Calculated properties

Formula; Space group; System; Theory; Displacement of F from the lattice site [Å]
zinc-blende GaAs; F-43m; F on As's site, neutral, F relaxed off the site, like an interstitial beside a vacancy; r2SCAN; 1.17
4H-SiC; -; point defect F_C, 4H, hexagonal C site, charge state +3; r2SCAN; 0.21
corundum (Al2O3); -; point defect F_O, defect charge of +1; r2SCAN; 0.12